Calculated properties

According to r²SCAN+U, Na3Co2SbO6 [C2/m] has an energy above hull of 0.0 meV/atom, a density of 5.05 g/cm³ and a formation energy with spin-orbit coupling of -1.727 eV/atom.